{"compound": "MgPuBr4", "space_group": "P2/m", "method": "r2SCAN+rVV10", "exfoliation energy [meV/Å²]": 12.3, "exfoliation energy [meV/atom]": 58, "exfoliation energy from a better stacking [meV/Å²]": 12.6, "layer ionisation energy [eV]": 3.88}
{"compound": "Ca2Ge3O8", "space_group": "C2/m", "system": "O vacancy, site 8j at 0.1 0.22 0.89", "method": "HSE06", "remark": "further charges may be stable", "transition level above valence band (+2/0) [eV]": 2.93, "transition level below conduction band (+2/0) [eV]": 2.13}
{"compound": "tetragonal Ru3Si", "space_group": "P4/mmm, tetragonal", "system": "(1 0 2) slab, outermost layer Ru, subsurface RuSi", "method": "r2SCAN", "tensile surface stress averaged over directions [N/m]": 3.7}
{"compound": "rhombohedral Nb6LuCl18", "space_group": "R-3, rhombohedral", "system": "neutral Lu-site vacancy, Lu-rich", "method": "r2SCAN+rVV10", "unrelaxed formation energy [eV]": 9.58, "change of net moment [μB]": -3}
{"compound": "Y2CrS4", "space_group": "Pca21", "system": "(010) surface, ending in S (out of YCrS3) over YCrS2 (out of YCrS3) and Y", "method": "r2SCAN", "tensile surface stress averaged over directions [N/m]": 0.0}
{"compound": "tetragonal SnNi2Tm2", "space_group": "P4/mbm, tetragonal", "system": "(1 1 0) slab, outermost layer half a plane of Sn, subsurface Tm", "method": "r2SCAN", "tensile surface stress averaged over directions [N/m]": 1.2}
{"compound": "TiNb5Ir2", "space_group": "P-4m2", "system": "(100) surface, ending in Nb2Ir over Nb and, on the other side, ending in Nb over TiNbIr", "method": "r2SCAN", "mean surface energy [J/m²]": 2.72, "mean tensile surface stress averaged over directions [N/m]": 3.3}
{"compound": "D03 GaFe3", "system": "(1 1 0) slab, outermost layer GaFe3, subsurface GaFe3", "method": "r2SCAN", "surface energy [J/m²]": 1.87}